Computed values

| Compound | Symmetry | Case | Method | Remark | Result |
|---|---|---|---|---|---|
| amorphous oxide with a metal composition of In:Ga:Zn = 1:1:2 | - | O atom (neighbours Zn at 1.91 Å (which has 4 O), Zn at 1.92 Å (5 O), In at 2.14 Å (6 O)), quenched, defect-free, sample ID 4, 1 eV broadening applied, energy calibrant: measured ZnO peak | r²SCAN with half a core hole | such values missed their lab check; a learned potential made the glass | E_onset (O K-edge, σ = 0.25 Mb) 531.34 eV; centre of gravity of the oxygen K-edge X-ray absorption spectrum over 528–548 eV 538.56 eV; O K-edge NEXAFS peak position (1st of 2) 534.4 eV; O K-edge XAS peak position (peak 2 of 2) 540.7 eV |
| YAgSn | P6₃mc | structure optimized with r2SCAN | r²SCAN + SOC + Boltzmann transport with a constant mean free path | not checked against measurements | orbital contribution to the transverse MR ratio (3-axis avg., B·λ = 100 T·nm) 1.3 %; orbital contribution to the transverse MR ratio (3-axis avg., B·λ = 1000 T·nm) 86 %; orbital LMR at B × MFP = 100 T nm (mean of three axes) 0.19 %; orbital LMR at B × MFP = 1000 T nm (mean of three axes) 6.2 % |